Computed values

* reactant complex of the gas-phase oxidative addition Mo(EtCp)2 + CH3CH2I → Mo(C2H5)(EtCp)2I, triplet: PBE0-D3(BJ)//ωB97X-D3(BJ) (remark: not checked against measurements) enthalpy relative to the separated reactants at 298 K -16.6 kJ mol⁻¹
* product complex for the gas-phase ligand-exchange reaction WOF4 + GeH4 → WH(O)F3 + GeH3F, singlet: r²SCAN-D4//ωB97X-D3(BJ) (remark: not checked against measurements) enthalpy relative to the separated reactants at 298 K 44.5 kJ mol⁻¹
* the reactant complex of the gas-phase abstraction Al(CH3CH(CH3)O)(CH3)2 + H → Al(CH3CH(CH2)O)(CH3)2 + H2, doublet: r²SCAN-D4//ωB97X-D3(BJ) (remark: not checked against measurements) enthalpy relative to the separated reactants at 298 K -50.1 kJ mol⁻¹
* pre-reaction complex of the gas-phase protolysis WO2(OH)Cl + H2O → WO2(OH)2 + HCl, singlet: PBE0-D3(BJ)//ωB97X-D3(BJ) (remark: not checked against measurements) enthalpy relative to the separated reactants at 298 K -39.2 kJ mol⁻¹
* the product complex of the gas-phase ligand exchange WHF5 + AlH3 → WH2F4 + AlH2F, singlet: ωB97M-V//ωB97X-D3(BJ) (remark: not checked against measurements) enthalpy relative to the separated reactants at 298 K -255.0 kJ mol⁻¹
* reactant complex of the gas-phase protolysis Ir(acac)3 + CH3OH → Ir(CH3O)(acac)2 + Hacac, singlet; Hacac: acetylacetone (enol), acac: acetylacetonate: PBE0-D3(BJ)//ωB97X-D3(BJ) (remark: not checked against measurements) enthalpy relative to the separated reactants at 298 K -35.8 kJ mol⁻¹
* pre-reaction complex of the gas-phase protolysis WO(CH3O)Cl3 + CH3OH → WO(CH3O)2Cl2 + HCl, singlet: ωB97M-V//ωB97X-D3(BJ) (remark: not checked against measurements) enthalpy relative to the separated reactants at 298 K -73.9 kJ mol⁻¹
* reactant complex of the gas-phase abstraction Rh(Me-amd)(CO)2 + F → Rh(CH3NC(CH3)NCH2)(CO)2 + HF, doublet; Me-amd: N,N'-dimethylacetamidinate: ωB97M-V//ωB97X-D3(BJ) (remark: not checked against measurements) enthalpy relative to the separated reactants at 298 K -237.2 kJ mol⁻¹
* the product complex of the gas-phase ligand exchange TaH2(CH3)Cl2 + BH3 → TaH3Cl2 + BH2CH3, singlet: PBE0-D3(BJ)//ωB97X-D3(BJ) (remark: not checked against measurements) enthalpy relative to the separated reactants at 298 K -222.3 kJ mol⁻¹
* the reactant complex of the gas-phase silylation Ru(CH2CHCH2)2(cod) + Si2H6 → Ru(CH2CHCH2)(SiH3)(cod) + SiH3CH2CHCH2, singlet; cod: 1,5-cyclooctadiene: r²SCAN-D4//ωB97X-D3(BJ) (remark: not checked against measurements) enthalpy relative to the separated reactants at 298 K 59.7 kJ mol⁻¹
* pre-reaction complex of the gas-phase protonolysis Ta(N(CH3)2)5 + HCOOH → Ta(N(CH3)2)4(HCOO) + HN(CH3)2, singlet: ωB97M-V//ωB97X-D3(BJ) (remark: not checked against measurements) enthalpy relative to the separated reactants at 298 K -37.6 kJ mol⁻¹
* reactant complex of the gas-phase ligand exchange Ru(CH3)Cp(CO)2 + AlCl3 → Ru(CH3)Cl(CO)2 + AlCpCl2, singlet: PBE0-D3(BJ)//ωB97X-D3(BJ) (remark: not checked against measurements) enthalpy relative to the separated reactants at 298 K -69.0 kJ mol⁻¹
* product complex of the gas-phase reaction Hf(CH3)2Cp2 + Si(OH)3(Si(OH)3) → Hf(Si(OH)3)(CH3)Cp2 + Si(OH)3(CH3), singlet; second reactant: a molecular model of an oxygen vacancy, which is an Si-Si bond; surface modeled: silica: ωB97M-V//ωB97X-D3(BJ) (remark: not checked against measurements) enthalpy relative to the separated reactants at 298 K -105.8 kJ mol⁻¹
* the product complex of the gas-phase ligand exchange WBr5 + AlI3 → WBr4I + AlBrI2, doublet: ωB97M-V//ωB97X-D3(BJ) (remark: not checked against measurements; strong spin-orbit coupling is left out) enthalpy relative to the separated reactants at 298 K -101.9 kJ mol⁻¹
* the reactant complex of the gas-phase protolysis Ta(OH)2Br3 + H2O → Ta(OH)3Br2 + HBr, singlet: r²SCAN-D4//ωB97X-D3(BJ) (remark: not checked against measurements) enthalpy relative to the separated reactants at 298 K -67.1 kJ mol⁻¹
* pre-reaction complex of the gas-phase protolysis In(CH3O)F2 + CH3OH → In(CH3O)2F + HF, singlet: ωB97M-V//ωB97X-D3(BJ) (remark: not checked against measurements) enthalpy relative to the separated reactants at 298 K -97.3 kJ mol⁻¹